Simulation summary

C14H15FO3S [P-1] / r²SCAN+rVV10 shifted to the HSE06 gap / refractive index at 17° from [001] at a wavelength of 589 nm: 1.60 / n (λ = 589 nm, E at 16° to a): 1.80 / n(589 nm, E nearly ⊥ ac): 1.88
C10H14O3Se [P-1] / r²SCAN+rVV10 shifted to the HSE06 gap / n (λ = 589 nm, E at 29° to a): 1.63 / real part of the refractive index at 589 nm with the electric field 22° off the b axis: 1.73 / refractive index at 43° from [001] at a wavelength of 589 nm: 1.78
Pr$_2$Br$_5$ [P2$_1$/m] / r²SCAN+rVV10 shifted to the HSE06 gap / refractive index along the a axis at 589 nm: 1.98 / refractive index along c* at a wavelength of 589 nm: 2.27 / RI at 589 nm (along b): 2.93
C$_6$H$_{10}$N$_4$ [P2$_1$/c] / r²SCAN+rVV10 shifted to the HSE06 gap / RI at 589 nm (along b): 1.65 / refractive index at 44° from [001] at a wavelength of 589 nm: 1.71 / n (λ = 589 nm, E at 14° to a): 1.95
PaHTeS [R3m] / r²SCAN+rVV10 shifted to the HSE06 gap / ordinary refractive index at 589 nm: 4.66 / refractive index n$_c$ at 589 nm: 4.12
BaFeMo$_2$O$_8$ [C2/m] / r²SCAN+U shifted to the HSE06 gap / refractive index at 13° from [001] at a wavelength of 589 nm: 2.04 / RI at 589 nm (along b): 2.06 / n (λ = 589 nm, E at 13° to a): 2.10
AgInI$_4$ [I-4] / r²SCAN shifted to the HSE06 gap with spin–orbit coupling / ordinary refractive index at 589 nm: 2.28 / refractive index n$_c$ at 589 nm: 2.29
Cd$_2$UWO$_8$ [Cmmm] / r²SCAN shifted to the HSE06 gap / refractive index along the a axis at 589 nm: 2.34 / RI at 589 nm (along b): 2.02 / refractive index n$_c$ at 589 nm: 2.38
Rb$_2$AgVSe$_4$ [Fddd] / r²SCAN+rVV10 shifted to the HSE06 gap / refractive index along the a axis at 589 nm: 2.94 / RI at 589 nm (along b): 2.92 / refractive index n$_c$ at 589 nm: 2.74
Ba2H2Se [P-3m1] / r²SCAN+rVV10 shifted to the HSE06 gap / ordinary refractive index at 589 nm: 2.08 / refractive index n$_c$ at 589 nm: 2.12
zinc silicate [Pbca] / r²SCAN shifted to the HSE06 gap / refractive index along the a axis at 589 nm: 1.76 / RI at 589 nm (along b): 1.74 / refractive index n$_c$ at 589 nm: 1.75; vs experimental value: Zn2SiO4 (willemite, R-3): refractive index = 1.691 (single crystal, at 589 nm, in the basal plane, approximate), refractive index = 1.719 (single crystal, at 589 nm, along c)
Li$_5$BiSi$_2$O$_8$ [C2] / r²SCAN shifted to the HSE06 gap with spin–orbit coupling / refractive index at 11° from [001] at a wavelength of 589 nm: 1.86 / n (λ = 589 nm, E at 12° to a): 1.90 / RI at 589 nm (along b): 1.92
CsRbGeSeS2 [C2/m] / r²SCAN+rVV10 shifted to the HSE06 gap / RI at 589 nm (along b): 1.95 / refractive index at 16° from [001] at a wavelength of 589 nm: 2.08 / n (λ = 589 nm, E at 21° to a): 2.12
TlCaFe$_2$Br$_8$ [P1] / r²SCAN+U+rVV10 shifted to the HSE06 gap / RI at 589 nm (along b): 2.02 / refractive index at 589 nm for light polarized almost perpendicular to the bc plane: 2.03 / refractive index at 589 nm nearly normal to the ab plane: 2.10
TlCd$_2$MnBr$_8$ [P-1] / r²SCAN+U+rVV10 shifted to the HSE06 gap / refractive index at 48° from [001] at a wavelength of 589 nm: 1.28 / real part of the refractive index at 589 nm with the electric field 35° off the b axis: 1.64 / refractive index at 44° from [001] at a wavelength of 589 nm: 1.97
Ce$_2$SbON [I-4m2] / r²SCAN shifted to the HSE06 gap / ordinary refractive index at 589 nm: 2.07 / refractive index n$_c$ at 589 nm: 2.54